Calculated properties

* Ga2 Hg1 S4 (space group P-42m): PET-OMAD-S+D3(BJ) (machine-learned potential) Voigt–Reuss–Hill shear modulus 23.82 GPa, Young's modulus (Voigt–Reuss–Hill average) 61.82 GPa, elastic constant C11 77.04 GPa, elastic constant C12 55.41 GPa, elastic constant C13 34.91 GPa, elastic constant C33 63.70 GPa
* Nb1 Se8 Zr3 (space group Pmm2): GFN1-xTB (tight binding) (remark: doubtful: it relaxed to a cell whose proportions differ from the given one's by over 8%) average volume per atom 22.4 Å^3/atom
* Hf2SiN4 (space group Fd-3m), +1% biaxial strain in the (111) plane: r2SCAN strain energy Es 3.607 meV atom⁻¹, avg. in-plane stress (+ = tension) 5.210 GPa
* As1 Cl1 Cr1 Li1 (space group P3m1): MACE-MPA-0 (machine-learned potential) lowest zone-center optical phonon frequency (negative if imaginary) 87.04 cm-1